Within DFT (PBEsol), tetragonal MnFe₂Ga (space group I4/mmm) ((001) biaxial strain, ε = +0.75%) is found to have an ε_zz (z normal to the (001) plane) of -0.737 %.
Within DFT (PBEsol), CoAgCuAl (space group I-4m2) (+1% biaxial strain in the (001) plane) is found to have an ε_zz (z normal to the (001) plane) of -1.518 %.
Within PBE+D3(BJ), CdTeMoO6 (space group P-421m) (+1.2% biaxial strain in the (001) plane) is found to have an ε_zz (z normal to the (001) plane) of -0.853 %.
α-SnO ((001) biaxial strain, ε = +1.2%) was studied in r²SCAN+D3(BJ), where its ε_zz (z normal to the (001) plane) equals -0.793 %.
tetragonal ScGeSe₂I (space group I4̄m2) ((001) biaxial strain, ε = -0.8%) was studied in DFT (PBEsol), where its ε_zz (z normal to the (001) plane) equals 0.562 %.
Within DFT (PBE), tetragonal CdZnTe₂ (space group P4̄m2) ((001) biaxial strain, ε = -1%) is found to have an ε_zz (z normal to the (001) plane) of 1.161 %.
Within DFT (r2SCAN), tetragonal CaTiO3 (space group I4/mcm) (+2.4% biaxial strain in the (001) plane) is found to have an ε_zz (z normal to the (001) plane) of -1.408 %.
Within DFT (PBEsol), L10 VIr ((001) biaxial strain, ε = +1.5%) is found to have an ε_zz (z normal to the (001) plane) of -1.478 %.
tetragonal LaMnAu₂ (space group P4/mmm) ((001) biaxial strain, ε = +2%) was studied in DFT (PBEsol), where its ε_zz (z normal to the (001) plane) equals -2.116 %.
Within DFT (PBEsol), chalcopyrite CuInSe₂ (space group I4̄2d) ((001) biaxial strain, ε = -0.75%) is found to have an ε_zz (z normal to the (001) plane) of 0.998 %.
Within DFT (PBEsol), tetragonal Co₃NiSi₈ (space group I4/mmm) ((001) biaxial strain, ε = +1.5%) is found to have an ε_zz (z normal to the (001) plane) of -1.703 %.
Within DFT (PBEsol), WNi (space group P4/mmm) (-1.2% biaxial strain in the (001) plane) is found to have an ε_zz (z normal to the (001) plane) of 1.579 %.
Within DFT (PBE), Sr3HfRuO7 (space group I4mm) (-0.8% biaxial strain in the (001) plane) is found to have an ε_zz (z normal to the (001) plane) of 0.546 %.
tetragonal K₂NiO₂ (space group I4/mmm) ((001) biaxial strain, ε = -3.6%) was studied in DFT (PBEsol), where its ε_zz (z normal to the (001) plane) equals 1.948 %.
Within DFT (PBEsol), tetragonal MgAg₂GeTe₄ (space group I4̄) ((001) biaxial strain, ε = -1.6%) is found to have an ε_zz (z normal to the (001) plane) of 2.208 %.
Within DFT (LDA), argutite (GeO₂) ((001) biaxial strain, ε = -0.8%) is found to have an ε_zz (z normal to the (001) plane) of 0.519 %.
Within DFT (PBE), tetragonal KNbO₂S (space group P4mm) ((001) biaxial strain, ε = +4.5%) is found to have an ε_zz (z normal to the (001) plane) of -6.513 %.
Within DFT (PBE), monoclinic PdNi₇Ge₇Si (space group Pm) ((001) biaxial strain, ε = +1.6%) is found to have an ε_zz (z normal to the (001) plane) of -1.725 %.
tetragonal MnCoNi₆ (space group P4/mmm) ((001) biaxial strain, ε = +3%) was studied in DFT (PBE), where its ε_zz (z normal to the (001) plane) equals -3.367 %.
tetragonal ZrTaCu₂ (space group P4mm) ((001) biaxial strain, ε = +3%) was studied in DFT (PBEsol), where its ε_zz (z normal to the (001) plane) equals -4.823 %.
tetragonal HfO₂ ((001) biaxial strain, ε = -1.2%) was studied in DFT (PBEsol), where its ε_zz (z normal to the (001) plane) equals 0.566 %.
Within DFT (r2SCAN), kesterite Cu2ZnSnSe4 (space group I-4) (-2.25% biaxial strain in the (001) plane) is found to have an ε_zz (z normal to the (001) plane) of 2.743 %.
tetragonal Mg₄CuO₅ (space group I4/mmm) ((001) biaxial strain, ε = +2%) was studied in DFT (PBEsol), where its ε_zz (z normal to the (001) plane) equals -1.448 %.
Within DFT (PBE), tetragonal Pt₅HgP (space group P4/mmm) ((001) biaxial strain, ε = +1.2%) is found to have an ε_zz (z normal to the (001) plane) of -1.251 %.